Calculated properties

formula  method  remark  relative energy of the broken-symmetry singlet (triplet = 0) [kJ mol⁻¹]
gaseous TiF2  r²SCAN-D4//PBE0-D3(BJ)  -  38.0
gaseous PtF6  r²SCAN-D4//PBE0-D3(BJ)  spin-orbit coupling is treated only roughly  14.2
gaseous [VH4]2  ωB97M-V//PBE0-D3(BJ)  a species has a lower, rearranged form  48.9
gaseous RuHF5  ωB97M(2)//PBE0-D3(BJ)  a species has a lower, rearranged form  25.9